compound  space group  theory  cohesive energy per unit volume from diffusion Monte Carlo [eV/Å³]
Al2CS  I-42d  derived from r²SCAN and from diffusion Monte Carlo on cohesion (with LDA's fixed nodes)  0.338
Gd2S3-type Sc2O3  Pnma  derived from r²SCAN and from diffusion Monte Carlo on cohesion (with LDA's fixed nodes)  0.665
NiAs-type BaO  P63/mmc  derived from r²SCAN and from diffusion Monte Carlo on cohesion (with LDA's fixed nodes)  0.246
Al2O3  Pbcn  derived from r²SCAN and from diffusion Monte Carlo on cohesion (with LDA's fixed nodes)  0.763
ScBO3  Cmcm  derived from r²SCAN and from diffusion Monte Carlo on cohesion (with LDA's fixed nodes)  0.730
SiTeS  P21/c  derived from r²SCAN and from diffusion Monte Carlo on cohesion (with LDA's fixed nodes)  0.120
α-B6O  -  derived from r²SCAN and from diffusion Monte Carlo on cohesion (with LDA's fixed nodes)  0.859
YBO3  Cmcm  derived from r²SCAN and from diffusion Monte Carlo on cohesion (with LDA's fixed nodes)  0.659
Sc2OSe2  C2/m  derived from r²SCAN and from diffusion Monte Carlo on cohesion (with LDA's fixed nodes)  0.279
MgScO4B  Pmc2_1  derived from r²SCAN and from diffusion Monte Carlo on cohesion (with LDA's fixed nodes)  0.630
byströmite (MgSb2O6)  -  derived from r²SCAN and from diffusion Monte Carlo on cohesion (with LDA's fixed nodes)  0.418
MgZr2O5  C2/c  derived from r²SCAN and from diffusion Monte Carlo on cohesion (with LDA's fixed nodes)  0.581
AlY3O6  Cmc2_1  derived from r²SCAN and from diffusion Monte Carlo on cohesion (with LDA's fixed nodes)  0.551
BaB4O7  Pnma  derived from r²SCAN and from diffusion Monte Carlo on cohesion (with LDA's fixed nodes)  0.749